Nb_Mg-doped MgZnO<sub>2</sub> (Pmc21) at 6.25% site fraction, 1.3×10²¹ Nb/cm³, ordered alloy, periodic array of neutral dopants, at the undoped r2SCAN lattice, site symmetry m; r2SCAN (remark: not checked against measurements); mean NN distance d<sub>NN</sub> of Nb 2.062 Å; minimum nearest-neighbor bond length d<sub>min</sub> of Nb 2.026 Å; longest first-neighbour distance around the niobium atom 2.167 Å; off-site displacement of the niobium atom 0.32 Å; net magnetisation per impurity atom 2.02 μ_B; average first-shell distance around the replaced atom in the undoped lattice 1.964 Å